RPBE-D3//r2SCAN+rVV10 gives SiH4 on α-cristobalite SiO2 (101) with 4.9 CH3 groups bonded to Si per square nanometre (intact molecule, surface coverage 0.61 nm^-2) (remark: not checked against measurements) a ΔE_ads (negative means binding) of -0.19 eV.